First-principles data

r²SCAN gives LaTi₂Pt₂ (I4/mmm) a states at the Fermi level per eV per atom of its element (La 5d) of 1.12, a states at the Fermi level per eV per atom of its element (La 4f) of 0.11, a states at the Fermi level per eV per atom of its element (Ti 3d) of 0.83 and a states at the Fermi level per eV per atom of its element (Pt 5d) of 0.13.
r²SCAN gives Ti3Co4As4 (Pm) a states at the Fermi level of 0.36 per eV per atom.
r²SCAN gives MgHf₄Zn₅ (P4/mmm) a nearest neighbours (Hf–Zn) of 2.82 Å and a nearest neighbours (Mg–Zn) of 2.83 Å.
r²SCAN gives TbAu₂Al₂ (P4/nmm) an absorption of a small sphere in water (400 to 700 nm) of 23 μm²/μm³ and an absorption of a small sphere in water (700 to 1350 nm) of 5.5 μm²/μm³.
r²SCAN gives CoAu₅ (P4/mmm) a sizes of spin moments (with spin-orbit coupling, Co) of 2.16 μB.
r2SCAN+rVV10 shifted to the HSE06 gap gives RbTiTe₂ (C2/c) a refractive index at long wavelengths of 2.37, an electronic permittivity of 5.64, a refractive index at 589 nm of 2.73, a birefringence at long wavelengths of 0.384, a birefringence at 589 nm of 0.793 and an onset of direct absorption at 1 per μm of 2.26 eV.
r²SCAN predicts that KPbIF₂ (Cmcm) has a mean electron mass of 0.81 m_e.
r²SCAN predicts that Ta₂Cr (I4/mmm) has a magnetisation of 0.10 T and a spin polarisation at Fermi level of -36 %.
r2SCAN+rVV10 gives K₃BeCl₅ (I4/mcm) a hole mass (in the ab plane) of 3.0 m_e and a hole mass (along c) of 2.4 m_e.
r2SCAN+rVV10 gives Cs₃LaP₂S₈ (P2₁) an energy of formation of -1.33 eV/atom.
r²SCAN predicts that Sc₄Co₅Al (P4/mmm) has a log moment slope with log volume of 2.09 and a hydrostatic bulk modulus of 107 GPa.
r²SCAN gives BaWN3 (C2/m) a mean electron mass of 2.80 m_e.